DFT results

Calculations on AlB2-type tantalum diboride with DFT (PBEsol) (remark: doubtful: two programs disagree under PBEsol) yield a basal-plane resistivity due to electron-phonon scattering at 300 K of 9.599 micro-ohm cm, a phonon contribution to the c-axis resistivity at 300 K of 9.421 micro-ohm cm and a dimensionless electron–phonon coupling λel-ph of 0.855. Experimentally, TaB2 (P6/mmm) has a resistivity of 37.4 μΩ cm (293 K) and a resistivity of 14 μΩ cm.
Calculations on AgCaAlTe3 [P1] with r2SCAN meta-GGA yield an enthalpy of formation of -0.84 eV atom⁻¹.